DFT results

Pt2SeTe, sheet
functional: HSEsol
remark: doubtful
work function φ: 4.50 eV